Relaxed structures from a DFT study of an O vacancy near the interface of HfO2 on Ge(001)

They can include metastable forms and reference structures, such as a clean host or a free molecule. Learned potentials proposed many of the starting structures, and made any amorphous part.

A reaction's end (Ge88H5Hf37O85, charge +1), relaxed in r2SCAN:
215
Lattice="11.3521 0 0 0 11.3521 0 -0.0988 -0.4446 27.7928" pbc="T T T"
Ge 0.266 2.486 0.506
Ge 11.082 8.765 0.481
Ge 2.612 0.114 0.593
Ge 5.036 3.283 0.601
Ge 8.117 5.543 0.567
Ge 5.829 7.972 0.553
Ge 3.236 5.079 0.67
Ge 8.773 11.277 0.695
Ge 9.779 7.047 1.698
Ge 7.036 9.818 1.723
Ge 4.156 1.431 1.912
Ge 1.399 4.129 1.937
Ge 6.854 4.106 2.018
Ge 4.163 6.922 1.981
Ge 1.269 9.942 1.963
Ge 10.031 1.406 2.088
Ge 11.23 5.629 3.161
Ge 8.431 8.44 3.249
Ge 5.605 11.264 3.179
Ge 8.42 2.771 3.333
Ge 2.724 8.451 3.264
Ge 2.718 2.704 3.429
Ge 5.59 5.609 3.47
Ge 11.315 11.275 3.517
Ge 1.291 7.008 4.646
Ge 7.004 1.294 4.675
Ge 9.835 4.252 4.688
Ge 4.177 9.88 4.663
Ge 4.138 4.158 4.789
Ge 7.03 7.073 4.759
Ge 9.806 9.825 4.755
Ge 1.357 1.349 4.891
Ge 8.396 -0.075 6.124
Ge 5.595 2.725 6.119
Ge 2.696 5.609 6.104
Ge 11.249 8.399 6.113
Ge 5.574 8.48 6.123
Ge 2.796 -0.1 6.192
Ge 11.225 2.813 6.15
Ge 8.435 5.646 6.152
Ge 9.805 1.359 7.536
Ge 6.995 4.183 7.517
Ge 4.117 7.037 7.494
Ge 1.312 9.82 7.528
Ge 6.988 9.897 7.544
Ge 4.199 1.348 7.587
Ge 1.297 4.225 7.551
Ge 9.847 7.037 7.591
Ge 11.23 -0.099 8.913
Ge 2.721 2.786 8.928
Ge 5.53 5.61 8.891
Ge 2.703 8.408 8.95
Ge 8.431 8.518 8.949
Ge 5.599 -0.074 8.99
Ge 8.417 2.799 8.95
Ge 11.251 5.611 8.993
Ge 6.959 7.076 10.237
Ge 1.288 1.33 10.29
Ge 4.128 9.834 10.322
Ge 7.028 1.365 10.358
Ge 4.093 4.236 10.355
Ge 9.847 4.188 10.394
Ge 1.275 7.048 10.422
Ge 9.85 9.897 10.452
Ge 8.4 5.742 11.632
Ge 2.683 -0.102 11.679
Ge 5.562 2.803 11.664
Ge 5.533 8.406 11.705
Ge 11.247 2.672 11.773
Ge 2.636 5.603 11.834
Ge 8.478 0.043 11.85
Ge 11.249 8.451 11.912
Ge 7.149 4.13 12.92
Ge 4.103 1.359 13
Ge 6.954 9.916 13.038
Ge 1.138 4.201 13.219
Ge 4.1 7.025 13.194
Ge 9.801 6.977 13.279
Ge 1.345 9.937 13.29
Ge 9.81 1.467 13.412
Ge 5.817 5.666 14.204
Ge 5.414 -0.14 14.375
Ge 2.577 2.614 14.406
Ge 10.517 4.969 14.472
Ge 8.146 8.382 14.489
Ge 3.082 8.775 14.601
Ge 8.662 3.267 14.653
O 6.796 7.162 14.697
Ge 0.075 0.104 14.799
O 4.268 10.067 15.221
O 1.44 1.332 15.318
H 6.197 0.554 15.509
H 11.128 5.345 15.806
O 3.492 2.809 15.89
O 5.753 5.227 15.934
O 2.62 8.396 16.244
O 8.011 8.79 16.234
O 3.049 5.527 16.328
O 10.952 10.748 16.34
O 8.589 5.868 16.674
Hf 6.63 7.02 16.825
O 9.588 2.857 16.98
O 0.106 7.766 17.017
O 5.037 8.058 17.138
Hf 2.425 1.27 17.184
O 4.32 0.552 17.326
O 6.097 2.996 17.371
Hf 7.971 3.944 17.38
Hf 4.267 4.403 17.374
Hf 1.932 6.796 17.426
Hf 4.061 9.762 17.519
O 2.102 10.662 17.464
O 8.083 0.486 17.567
O 0.374 5.465 17.892
Hf 6.204 1.063 17.985
Hf 0.3 9.612 17.955
Hf 8.225 9.808 18.128
O 2.853 3.001 18.206
Hf 9.942 6.648 18.158
O 6.106 10.25 18.179
O 5.807 5.638 18.354
Hf 9.82 1.627 18.525
O 7.644 7.676 18.512
O 0.771 1.592 18.588
O 9.912 8.591 18.696
Hf 1.134 3.903 18.887
O 2.9 5.488 18.864
O 1.959 8.247 18.874
O 9.957 10.911 18.923
O 8.457 5.218 18.95
O 8.185 2.69 19.191
O 10.637 3.449 19.32
H 2.922 2.054 19.527
O 3.947 9.919 19.555
O 5.773 0.927 19.896
Hf 6.823 6.424 19.881
O 0.872 10.269 19.915
O 4.619 3.687 20.117
O 7.739 10.146 20.117
O 10.468 6.202 20.233
O 2.896 1.409 20.274
Hf 9.16 4.083 20.523
O 5.976 8.134 20.517
Hf 5.735 10.203 20.558
Hf 2.504 9.02 20.741
Hf 0.965 0.643 20.778
O 10.271 1.297 20.771
O 1.658 4.143 20.778
Hf 3.528 5.233 20.832
Hf 9.45 10.536 21.069
Hf 4.759 2.093 21.233
O 7.987 5.588 21.33
O 3.346 7.218 21.282
O 5.457 5.754 21.502
O 10.557 3.827 22.003
Hf 10.758 6.97 22.005
O 9.465 8.613 21.953
O 4.214 9.52 22.031
O 2.111 10.831 22.029
O 8.117 3.098 22.069
O 0.911 8.337 22.065
O 5.494 0.315 22.283
O 11.022 -0.339 22.358
O 8.388 0.26 22.415
Hf 5.16 7.715 22.4
O 3.372 1.839 22.69
Hf 1.061 3.962 22.738
Hf 9.719 1.951 22.82
O 5.457 3.228 22.849
O 3.119 4.555 22.75
Hf 6.896 4.621 22.773
O 6.76 9.235 22.783
O 0.495 1.998 23.293
O 0.69 5.834 23.335
Hf 3.689 -0.081 23.366
O 6.741 6.742 23.419
O 9.459 6.423 23.455
Hf 0.695 9.771 23.519
Hf 8.308 8.201 23.742
Hf 6.823 -0.193 23.844
Hf 3.84 3.317 24.194
O 4.576 7.508 24.34
O 2.539 9.888 24.299
O 9.534 3.438 24.469
O 10.397 8.981 24.463
O 9.593 0.96 24.66
O 7.281 4.68 24.733
O 5.047 10.504 24.693
O 1.76 3.739 24.758
O 7.004 1.549 24.89
O 8.056 9.922 24.923
O 3.038 1.45 25.066
O 0.42 -0.242 25.179
O 4.72 4.778 25.217
Hf 9.243 5.411 25.193
Hf 1.074 1.682 25.279
Hf 1.425 5.821 25.409
Hf 6.001 6.323 25.374
O 8.071 7.084 25.553
O 2.102 7.643 25.604
Hf 3.673 8.884 25.614
Hf 9.841 10.553 25.636
Hf 8.55 2.296 25.825
O 10.973 5.793 26.075
O 10.946 2.364 26.651
O 5.182 7.848 26.706
O 8.621 0.494 27.011
H 5.432 2.425 26.999
O 8.602 4.147 26.968
O 2.401 5.164 26.996
H 0.32 7.963 26.97
O 3.285 10.003 27.222
O 1.46 0.942 27.569
O 6.647 6.079 27.631
O 9.884 9.696 27.611

A reaction's end (Ge88H5Hf37O85, charge +1), relaxed in r2SCAN:
215
Lattice="11.3521 0 0 0 11.3521 0 -0.0988 -0.4446 27.7928" pbc="T T T"
Ge 11.06 8.89 0.406
Ge 0.437 2.546 0.489
Ge 8.172 5.567 0.53
Ge 5.897 8.004 0.518
Ge 2.726 0.115 0.591
Ge 8.743 0.101 0.631
Ge 5.151 3.295 0.643
Ge 3.36 5.069 0.706
Ge 9.847 7.102 1.643
Ge 7.106 9.872 1.704
Ge 4.246 1.444 1.943
Ge 1.313 9.973 1.925
Ge 10.12 1.484 2.032
Ge 6.957 4.145 2.048
Ge 1.531 4.151 1.987
Ge 4.243 6.959 1.974
Ge 11.294 5.653 3.125
Ge 2.774 8.476 3.247
Ge 8.498 8.465 3.227
Ge 5.677 11.267 3.2
Ge 8.53 2.807 3.351
Ge 0.013 -0.035 3.483
Ge 2.809 2.709 3.476
Ge 5.665 5.65 3.484
Ge 1.358 7.022 4.643
Ge 7.103 1.307 4.686
Ge 9.942 4.293 4.707
Ge 4.237 9.891 4.673
Ge 4.229 4.181 4.823
Ge 7.108 7.11 4.78
Ge 9.88 9.845 4.75
Ge 1.412 1.355 4.915
Ge 5.693 2.736 6.138
Ge 2.755 5.62 6.127
Ge 11.318 8.412 6.121
Ge 2.855 -0.099 6.209
Ge 8.465 -0.085 6.155
Ge 11.296 2.822 6.189
Ge 8.503 5.654 6.16
Ge 5.632 8.491 6.154
Ge 4.189 7.034 7.535
Ge 4.277 1.355 7.596
Ge 9.876 1.354 7.571
Ge 1.375 4.23 7.605
Ge 7.088 4.188 7.559
Ge 9.908 7.042 7.603
Ge 1.385 9.824 7.563
Ge 7.055 9.886 7.606
Ge 11.288 -0.11 8.945
Ge 5.592 5.581 8.928
Ge 5.665 -0.051 9.039
Ge 2.82 2.783 8.959
Ge 8.478 2.768 9
Ge 11.288 5.613 9.03
Ge 2.767 8.401 8.992
Ge 8.49 8.469 9.006
Ge 1.357 1.345 10.307
Ge 7.033 7 10.323
Ge 4.211 4.202 10.436
Ge 9.905 4.156 10.446
Ge 4.196 9.847 10.364
Ge 7.077 1.379 10.467
Ge 1.319 7.041 10.461
Ge 9.914 9.886 10.482
Ge 2.714 -0.1 11.705
Ge 5.629 8.418 11.729
Ge 0.001 2.699 11.823
Ge 2.692 5.564 11.823
Ge 8.399 5.564 11.768
Ge 8.547 0.01 11.895
Ge 5.636 2.787 11.871
Ge 11.275 8.437 11.952
Ge 4.109 1.309 13.119
Ge 4.136 7.027 13.119
Ge 7.063 9.881 13.135
Ge 7.206 4.047 13.336
Ge 1.319 4.162 13.321
Ge 9.823 6.907 13.264
Ge 1.382 9.941 13.313
Ge 9.972 1.388 13.417
Ge 5.73 5.685 14.31
Ge 5.451 -0.214 14.419
Ge 10.757 5.051 14.494
Ge 8.183 8.231 14.531
Ge 3.129 8.768 14.523
Ge 2.602 2.502 14.624
Ge 9.12 3.225 14.849
Ge 0.174 0.12 14.86
O 6.608 7.285 14.86
O 4.372 9.94 15.277
H 6.191 0.57 15.541
O 1.454 1.327 15.551
H 11.182 5.505 15.885
O 5.384 5.299 16.034
O 3.525 2.813 16.103
O 2.593 8.453 16.162
O 8.504 8.58 16.275
O 2.727 5.547 16.356
O 10.788 10.931 16.36
O 8.214 5.795 16.547
O 9.087 2.918 16.699
O 0.027 8.085 16.826
Hf 6.303 6.994 16.919
O 4.149 0.513 17.356
O 6.01 2.957 17.361
Hf 3.878 4.375 17.392
Hf 1.803 7.007 17.369
O 8.001 0.542 17.526
O 4.663 7.814 17.507
Hf 3.92 9.701 17.517
O 2.007 10.605 17.54
Hf 2.297 1.307 17.612
Hf 7.656 4.131 17.642
Hf 9.68 6.968 17.596
O 6.076 10.164 17.664
Hf 6.053 0.998 17.774
O 0.103 5.907 17.944
O 2.076 3.307 18.037
Hf 0.151 9.798 17.962
Hf 8.092 9.818 18.006
Hf 9.695 1.575 18.395
O 6.075 5.483 18.446
O 7.499 7.738 18.392
O 0.426 1.053 18.543
O 9.817 8.536 18.799
O 9.762 10.863 18.808
O 2.759 5.657 18.921
O 1.926 8.336 18.882
O 8.75 5.487 18.963
O 10.665 3.347 19.05
Hf 0.884 4.491 19.121
O 8.207 2.88 19.194
O 4.007 9.889 19.596
O 5.692 0.83 19.735
O 4.392 3.625 19.72
O 2.716 1.247 19.84
Hf 6.985 6.485 19.929
O 0.575 10.129 20.048
O 7.616 10.116 19.99
Hf 9.327 4.1 20.5
O 5.977 8.099 20.542
Hf 0.838 0.629 20.568
O 10.105 1.222 20.573
O 10.953 5.698 20.63
Hf 5.708 10.169 20.71
Hf 4.421 1.981 20.774
Hf 3.56 5.209 20.804
Hf 2.466 9.008 20.75
O 1.812 4.019 20.864
Hf 9.402 10.402 20.907
O 8.066 5.501 21.339
O 3.313 7.18 21.263
O 5.507 5.673 21.364
O 10.686 3.479 21.893
O 9.421 8.536 21.857
O 8.198 3.041 22.031
O 2.039 10.872 21.989
Hf 10.862 6.963 22.097
O 4.134 9.432 22.089
O 8.271 0.132 22.243
O 5.337 0.341 22.197
O 0.948 8.378 22.174
O 10.858 -0.192 22.33
O 3.107 1.889 22.446
Hf 5.117 7.625 22.382
O 5.305 3.157 22.485
H 2.151 1.716 22.627
Hf 9.766 1.78 22.699
Hf 6.883 4.455 22.663
O 6.693 9.227 22.696
Hf 1.092 3.974 22.759
O 3.158 4.683 22.788
O 0.626 1.942 23.341
O 6.744 6.655 23.35
Hf 3.663 -0.128 23.377
O 0.668 5.793 23.425
O 9.498 6.442 23.453
Hf 0.627 9.933 23.481
Hf 6.831 -0.165 23.747
Hf 8.284 8.179 23.682
Hf 3.953 3.337 24.072
O 4.608 7.458 24.329
O 9.631 3.396 24.439
O 10.322 9.077 24.364
O 2.454 9.929 24.35
O 9.222 0.934 24.517
O 7.363 4.49 24.624
O 5.036 10.434 24.602
O 6.688 1.639 24.698
O 1.888 3.707 24.732
O 3.192 1.419 24.86
O 7.942 9.879 24.875
O 0.266 -0.109 25.147
O 4.848 4.7 25.123
Hf 9.333 5.348 25.158
Hf 1.21 1.701 25.348
Hf 6.058 6.305 25.346
Hf 1.494 5.773 25.481
O 8.068 7.01 25.473
Hf 8.252 2.432 25.594
O 2.184 7.582 25.643
Hf 3.704 8.871 25.597
Hf 9.705 10.63 25.579
O 11.013 5.777 26.095
O 11.216 2.524 26.631
O 5.236 7.836 26.651
O 8.519 0.658 26.912
O 8.58 4.159 26.89
H 0.269 8.11 26.868
H 5.532 2.455 27.025
O 2.515 5.077 26.995
O 3.388 10.005 27.197
O 1.62 0.956 27.507
O 9.842 9.842 27.535
O 6.681 6.078 27.588

A reaction's end (Ge88H5Hf37O85, charge +1), relaxed in r2SCAN:
215
Lattice="11.3521 0 0 0 11.3521 0 -0.0988 -0.4446 27.7928" pbc="T T T"
Ge 11.048 8.729 0.448
Ge 8.102 5.484 0.53
Ge 5.828 7.918 0.516
Ge 2.671 0.011 0.638
Ge 0.302 2.459 0.572
Ge 5.025 3.192 0.586
Ge 3.267 4.99 0.685
Ge 8.75 11.253 0.674
Ge 9.786 6.978 1.687
Ge 7.043 9.752 1.732
Ge 4.199 1.356 1.954
Ge 6.853 4.025 2
Ge 1.448 4.081 1.999
Ge 4.193 6.841 1.977
Ge 1.258 9.856 1.955
Ge 10.048 1.327 2.094
Ge 11.259 5.592 3.184
Ge 2.763 8.392 3.244
Ge 5.651 11.197 3.226
Ge 8.46 2.729 3.325
Ge 8.46 8.379 3.257
Ge 2.767 2.643 3.477
Ge 5.634 5.555 3.47
Ge 0.001 11.216 3.529
Ge 7.067 1.233 4.711
Ge 9.872 4.189 4.7
Ge 1.343 6.962 4.672
Ge 4.201 9.801 4.679
Ge 4.196 4.112 4.828
Ge 7.068 7.013 4.785
Ge 9.849 9.761 4.779
Ge 1.392 1.283 4.93
Ge 2.751 5.566 6.147
Ge 11.317 8.362 6.147
Ge 5.669 2.682 6.153
Ge 11.283 2.773 6.187
Ge 8.495 5.596 6.172
Ge 5.626 8.436 6.154
Ge 2.863 11.204 6.214
Ge 8.455 11.211 6.176
Ge 4.188 6.987 7.549
Ge 4.271 1.298 7.614
Ge 9.871 1.305 7.581
Ge 7.071 4.139 7.568
Ge 1.361 4.174 7.612
Ge 9.91 6.982 7.613
Ge 1.385 9.787 7.574
Ge 7.044 9.822 7.618
Ge -0.031 -0.116 8.961
Ge 5.691 -0.078 9.042
Ge 8.494 2.747 9.009
Ge 2.855 2.775 8.966
Ge 5.621 5.569 8.953
Ge 11.315 5.586 9.034
Ge 2.789 8.382 9.005
Ge 8.527 8.449 9.009
Ge 1.394 1.334 10.319
Ge 7.071 6.982 10.341
Ge 9.933 4.138 10.448
Ge 4.223 9.832 10.373
Ge 7.099 1.355 10.473
Ge 4.238 4.181 10.454
Ge 1.341 7.02 10.467
Ge 9.935 9.865 10.485
Ge 2.776 -0.085 11.726
Ge 5.684 8.434 11.74
Ge 0.053 2.705 11.826
Ge 2.762 5.596 11.827
Ge 8.465 5.576 11.786
Ge 8.613 0.037 11.891
Ge 5.713 2.799 11.886
Ge -0.002 8.474 11.953
Ge 4.174 1.329 13.132
Ge 4.191 7.052 13.139
Ge 7.112 9.923 13.127
Ge 1.387 4.173 13.292
Ge 9.883 6.949 13.256
Ge 1.45 9.961 13.342
Ge 10.04 1.397 13.436
Ge 7.269 4.065 13.364
Ge 5.811 5.729 14.304
Ge 5.551 -0.144 14.447
Ge 10.876 5.126 14.493
Ge 8.255 8.294 14.526
Ge 3.236 8.832 14.535
Ge 2.694 2.561 14.631
Ge 9.228 3.296 14.791
O 6.682 7.335 14.839
Ge 0.276 0.174 14.873
O 4.482 9.998 15.306
H 6.29 0.616 15.578
O 1.54 1.398 15.562
H -0.034 5.564 15.879
O 5.474 5.346 16.03
O 3.629 2.885 16.09
O 2.664 8.508 16.164
O 8.532 8.638 16.279
O 2.814 5.604 16.355
O 10.871 10.986 16.361
O 8.277 5.851 16.527
O 9.094 2.984 16.604
O 0.073 8.122 16.808
Hf 6.377 7.049 16.9
O 4.222 0.57 17.361
O 6.032 3.019 17.398
Hf 3.964 4.425 17.399
Hf 1.861 7.051 17.356
O 8.042 0.589 17.536
O 4.743 7.875 17.493
Hf 3.99 9.758 17.514
O 2.071 10.649 17.547
Hf 2.369 1.345 17.634
Hf 7.703 4.182 17.613
Hf 9.739 7.007 17.596
Hf 6.104 1.069 17.85
O 6.126 10.226 17.758
O 0.159 5.945 17.934
O 2.149 3.353 18.013
Hf 0.214 9.825 17.966
Hf 8.139 9.854 18.024
Hf 9.746 1.576 18.382
O 6.121 5.536 18.43
O 7.566 7.777 18.39
O 0.479 1.085 18.543
O 9.882 8.549 18.819
O 9.821 10.868 18.761
O 8.798 5.497 18.933
O 2.803 5.711 18.916
O 1.926 8.385 18.877
O 10.721 3.356 19.015
O 8.268 2.91 19.145
Hf 0.939 4.515 19.087
O 4.037 9.927 19.584
O 5.71 0.886 19.793
O 2.754 1.282 19.814
O 4.428 3.679 19.774
Hf 7.034 6.53 19.916
O 7.696 10.181 20.023
O 0.573 10.182 20.07
O 10.086 1.175 20.538
Hf 9.397 4.114 20.47
O 6.038 8.16 20.518
Hf 0.897 0.695 20.553
O 10.952 5.658 20.611
Hf 2.507 9.051 20.736
Hf 5.743 10.238 20.692
O 1.852 4.076 20.832
Hf 3.584 5.262 20.81
Hf 4.414 2.05 20.878
Hf 9.473 10.452 20.908
O 8.141 5.553 21.303
O 5.548 5.729 21.348
O 3.362 7.238 21.251
O 10.809 3.294 21.831
O 9.515 8.581 21.89
O 8.212 3.115 21.968
O 2.074 10.866 21.953
Hf 10.912 6.905 22.097
O 4.189 9.498 22.055
O 5.357 0.399 22.231
O 0.993 8.336 22.159
O 8.327 0.17 22.31
Hf 5.158 7.7 22.35
O 10.987 -0.076 22.401
O 3.072 1.968 22.455
O 5.388 3.208 22.533
Hf 6.906 4.559 22.631
Hf 9.592 1.838 22.746
Hf 1.222 3.805 22.732
O 6.736 9.284 22.687
O 3.199 4.698 22.795
H 0.398 1.041 23.18
Hf 3.623 -0.01 23.326
O 0.7 5.642 23.331
O 6.786 6.748 23.297
O 9.533 6.433 23.45
Hf 0.681 9.86 23.473
O 0.509 1.918 23.627
Hf 8.329 8.193 23.664
Hf 6.786 -0.209 23.798
Hf 3.977 3.323 24.066
O 4.641 7.498 24.294
O 2.495 9.935 24.283
O 9.498 3.37 24.398
O 10.397 9.035 24.388
O 9.432 0.892 24.604
O 7.292 4.656 24.575
O 5.02 10.474 24.6
O 6.882 1.593 24.788
O 1.911 3.638 24.76
O 3.24 1.4 24.919
O 8.011 9.882 24.87
Hf 9.267 5.342 25.147
O 0.398 -0.188 25.22
O 4.794 4.737 25.152
Hf 6.051 6.315 25.31
Hf 1.495 5.725 25.407
O 8.086 7.042 25.467
O 2.17 7.559 25.512
Hf 1.299 1.62 25.553
Hf 3.688 8.865 25.555
Hf 9.8 10.552 25.616
Hf 8.444 2.269 25.749
O 11.008 5.712 26
O 11.078 2.383 26.686
O 5.186 7.816 26.66
O 8.558 4.113 26.878
H 0.266 7.918 26.925
O 8.579 0.498 26.981
H 5.4 2.337 26.975
O 2.416 5.095 27.012
O 3.286 9.975 27.161
O 1.581 0.931 27.613
O 6.667 6.046 27.558
O 9.848 9.673 27.559

A reaction's end (Ge88H5Hf37O85, charge +1), relaxed in r2SCAN:
215
Lattice="11.3521 0 0 0 11.3521 0 -0.0988 -0.4446 27.7928" pbc="T T T"
Ge 11.074 8.838 0.415
Ge 0.408 2.486 0.462
Ge 8.194 5.529 0.516
Ge 5.89 7.96 0.492
Ge 8.748 0.031 0.648
Ge 2.706 0.071 0.586
Ge 5.149 3.251 0.665
Ge 3.344 5.027 0.672
Ge 9.842 7.056 1.659
Ge 7.093 9.82 1.702
Ge 4.23 1.394 1.939
Ge 1.492 4.115 1.948
Ge 1.316 9.928 1.937
Ge 10.109 1.436 2.034
Ge 6.967 4.119 2.042
Ge 4.236 6.918 1.954
Ge 11.307 5.632 3.148
Ge 8.498 8.44 3.233
Ge 5.681 11.237 3.204
Ge 2.785 8.438 3.252
Ge 8.524 2.769 3.354
Ge 2.801 2.695 3.451
Ge 5.667 5.618 3.467
Ge 0.018 11.285 3.483
Ge 7.097 1.275 4.693
Ge 9.931 4.253 4.712
Ge 1.373 6.994 4.66
Ge 9.884 9.822 4.749
Ge 4.242 9.859 4.681
Ge 4.232 4.154 4.805
Ge 7.105 7.077 4.77
Ge 1.419 1.334 4.896
Ge 5.689 2.714 6.138
Ge 2.786 5.601 6.132
Ge 11.329 8.398 6.122
Ge 11.318 2.808 6.189
Ge 8.515 5.645 6.168
Ge 5.649 8.468 6.158
Ge 2.866 11.242 6.208
Ge 8.481 11.252 6.159
Ge 7.088 4.172 7.546
Ge 4.202 7.024 7.549
Ge 4.289 1.331 7.607
Ge 9.886 1.348 7.572
Ge 1.408 4.212 7.601
Ge 9.934 7.029 7.612
Ge 1.394 9.807 7.558
Ge 7.076 9.866 7.599
Ge 5.627 5.584 8.941
Ge -0.028 -0.104 8.951
Ge 5.684 -0.085 9.036
Ge 2.848 2.775 8.987
Ge 8.498 2.787 9.001
Ge -0.01 5.608 9.025
Ge 2.784 8.406 9.006
Ge 8.519 8.472 9.016
Ge 1.397 1.322 10.33
Ge 7.055 7.013 10.329
Ge 7.1 1.362 10.428
Ge 4.234 4.209 10.447
Ge 9.955 4.169 10.433
Ge 4.213 9.835 10.386
Ge 1.354 7.034 10.482
Ge 9.943 9.885 10.484
Ge 8.512 5.663 11.745
Ge 2.788 -0.073 11.759
Ge 0.025 2.677 11.816
Ge 5.67 2.763 11.837
Ge 5.619 8.383 11.759
Ge 8.567 0.025 11.882
Ge 2.733 5.572 11.876
Ge -0.014 8.467 11.974
Ge 7.273 4.092 13.15
Ge 7.042 9.908 13.074
Ge 4.147 1.37 13.188
Ge 4.182 6.978 13.234
Ge 1.318 4.138 13.305
Ge 9.874 6.998 13.341
Ge 1.461 9.939 13.342
Ge 10.03 1.346 13.418
Ge 5.877 5.638 14.308
Ge 5.501 -0.176 14.442
Ge 10.801 5.095 14.52
Ge 8.17 8.353 14.546
Ge 9.116 3.287 14.617
Ge 3.177 8.752 14.612
Ge 2.596 2.542 14.705
O 6.733 7.225 14.721
Ge 0.238 0.089 14.913
O 4.379 10.002 15.253
H 6.299 0.485 15.585
O 1.446 1.347 15.552
H 11.249 5.366 15.938
O 5.822 5.194 16.03
O 3.454 2.834 16.193
O 2.564 8.479 16.217
O 8.727 3.002 16.339
O 7.978 8.797 16.264
O 2.988 5.627 16.36
O 10.851 10.821 16.362
O 8.431 5.93 16.668
Hf 6.531 7.11 16.865
O -0.017 7.927 17.019
O 4.901 8.04 17.238
O 4.273 0.548 17.37
Hf 1.836 6.931 17.401
O 8.05 0.485 17.483
O 5.767 3.018 17.495
Hf 7.479 4.175 17.459
Hf 3.956 4.399 17.562
Hf 3.975 9.809 17.557
O 2.043 10.662 17.553
Hf 2.374 1.337 17.729
O 0.242 5.654 17.844
Hf 6.169 1.091 17.948
Hf 0.216 9.721 18.033
Hf 8.133 9.813 18.147
O 2.133 3.353 18.192
Hf 9.789 6.738 18.161
O 6.072 10.263 18.18
O 5.818 5.603 18.381
Hf 9.705 1.529 18.473
O 7.592 7.688 18.524
O 0.464 1.184 18.605
O 2.787 5.71 18.89
O 1.847 8.332 18.893
O 9.833 8.614 18.861
O 9.819 10.889 18.86
O 8.025 2.69 18.988
O 10.455 3.438 18.962
O 8.325 5.237 18.965
Hf 0.807 4.386 19.246
O 3.913 9.904 19.579
O 5.722 0.951 19.85
O 2.797 1.192 19.81
O 4.237 3.739 19.849
Hf 6.776 6.422 19.937
O 10.313 6.083 20.124
O 0.571 10.217 20.066
O 7.712 10.157 20.129
Hf 9.044 3.98 20.451
O 5.935 8.14 20.503
O 10.1 1.354 20.616
Hf 5.711 10.221 20.569
Hf 0.941 0.78 20.675
H 1.208 2.86 20.846
Hf 3.418 5.409 20.826
Hf 2.418 9.067 20.758
Hf 4.429 2.074 20.906
O 1.273 5.337 21.014
Hf 9.537 10.359 20.964
O 7.869 5.42 21.335
O 3.333 7.327 21.341
O 5.373 5.753 21.475
O 10.515 3.851 21.836
Hf 10.941 6.742 21.929
O 9.526 8.519 21.886
O 4.175 9.526 22.036
O 2.01 10.804 21.986
O 8.078 3 22.052
O 0.883 8.287 22.118
O 5.42 0.31 22.212
O 8.366 0.122 22.348
O 10.894 -0.191 22.361
Hf 5.165 7.738 22.409
O 3.186 1.736 22.459
O 5.352 3.117 22.504
O 3.046 4.33 22.495
Hf 9.683 1.814 22.726
Hf 1.025 3.904 22.653
O 6.751 9.189 22.727
Hf 6.784 4.481 22.771
Hf 3.643 -0.139 23.289
O 0.401 2.012 23.315
O 9.536 6.407 23.358
O 6.77 6.671 23.377
O 0.644 5.712 23.508
Hf 0.605 9.838 23.459
Hf 6.801 -0.208 23.732
Hf 8.376 8.177 23.658
Hf 3.865 3.183 23.976
O 4.601 7.47 24.329
O 2.448 9.847 24.291
O 9.586 3.401 24.4
O 10.33 9.03 24.43
O 9.338 0.968 24.604
O 5.006 10.42 24.611
O 6.759 1.603 24.729
O 1.866 3.68 24.653
O 7.392 4.517 24.725
O 4.882 4.712 24.767
O 3.114 1.382 24.907
O 7.98 9.879 24.885
O 0.308 -0.171 25.12
Hf 9.377 5.363 25.084
Hf 1.133 1.693 25.219
Hf 6.079 6.287 25.3
Hf 1.464 5.728 25.453
O 8.128 6.99 25.462
Hf 8.293 2.421 25.624
Hf 3.687 8.866 25.565
Hf 9.724 10.613 25.587
O 2.183 7.525 25.68
O 11.014 5.732 26.16
O 11.18 2.452 26.617
O 5.24 7.804 26.645
O 8.65 4.116 26.937
O 2.613 4.946 26.903
H 0.285 8.046 26.886
O 8.519 0.591 26.965
H 5.523 2.421 27.042
O 3.385 9.957 27.223
O 1.574 0.892 27.554
O 6.7 6.045 27.593
O 9.857 9.778 27.577
